DFT results

formula; system; method; remark; impurity segregation energy at the most favourable site with respect to a substitutional lattice site in bulk NiAl (negative = exothermic) [eV]
S substituting for Al at the Σ5 (210)[001] symmetric tilt grain boundary in NiAl with the CsCl structure; one solute atom per 0.73 nm²; r²SCAN; not checked against measurements; -1.90
Si substitution for Al at the coincidence-lattice interface between NiAl(110) and O-terminated α-quartz SiO₂(0001); one solute atom per 1.74 nm², matched at 15:8 surface cells, rotated by 30°, SiO2 strained by 2.9% and 0.8%; PBEsol; "not checked against measurements; an idealized interface, with no sites tried inside the SiO2; the partner has distorted"; -0.40